Simulation summary

## Zr2Hf3SSe9 (space group Cm)
HSE06+D3 results
mean spacing of the layers: 6.299 Å

## CuBa2HgO4 (space group P4/mmm), Ag_Cu, sublattice concentration 1/4
vdW-DF-cx results
remark: doubtful: it includes the strain energy of another functional's geometry
substitution energy: 1.4 eV

## InSc2F7 (space group Cmmm)
N12 results
median energy of the optical transitions: 8.064 eV

## CrTi3N4(11-20) surface (space group R-3m), thickness t = 7.4 Å
DFT-PBEsol results
remark: doubtful: the result may have an error that comes from the set-up or the analysis
largest spin moment on one atom: 1.816 μB

## ZnZr3N(110) surface (space group Cmcm), thickness t = 12.7 Å
BEEF-vdW results
work function: 3.4 eV

## PbRaTeO6 (space group P312)
PET-MAD-S 1.6 (machine-learned potential) results
elastic constant C44: 40.40 GPa
Poisson's ratio (Hill average): 0.290
longitudinal speed of sound in a polycrystal: 4.224 km/s
transverse speed of sound in a polycrystal: 2.298 km/s
elastic Debye temperature: 295.4 K

## PoSbBr (space group P3m1), 2D slab, N = 2 layers
HSE06+D3(BJ) results
remark: doubtful
calculated band gap: 0.4 eV

## IrBaGe(100) surface (space group P4/nmm), thickness t = 8.4 Å
DFT-HSE06 results
work function: 2.7 eV

## Cs2PaF7 (space group C2/c), (001) surface, 10.4 Å film
HISS results
remark: doubtful: it includes the strain energy of another functional's geometry
surface energy: 0.1 J/m²

## MgPb2Se3 (space group P-3m1)
DFT-r2SCAN results
lattice constant a: 4.188 Å
lattice constant c: 10.45 Å

## FeTa5(101) surface (space group P4/mmm), thickness t = 6.0 Å
r2SCAN+rVV10 results
magnetic moment: 0.3 μB per atom

## melilite-type CuSr2Si2O7, In_Cu, sublattice concentration 1/4
AM05 results
calculated widest gap near the Fermi level: 1.811 eV
calculated gap between filled and empty levels: 0.000 eV

## MgHfPtZn (space group F-43m)
DFT-HSE06 results
remark: doubtful: it includes the strain energy of another functional's geometry
formation energy: -0.7 eV per atom

## Ru2B3 (space group P63/mmc), Br_B (6-fold site), sublattice concentration 1/24
PBEsol+DMFT results
largest lasting moment of a d shell in the paramagnet: 0.119 μB
largest instantaneous moment of a d shell: 1.525 μB

## HgAg2Yb3Ge3 (space group Amm2)
DFT-PBEsol results
calculated band gap: 0.0 eV

## GeSi5C5Sn (space group P3), B substituting for C (site 2 of 3), 1 in 30
DFT-r2SCAN results
lattice constant a: 5.680 Å
lattice constant c: 5.445 Å
mean distance from the doped site to its 4 nearest neighbours: 1.995 Å
change in volume per atom: 0.566 %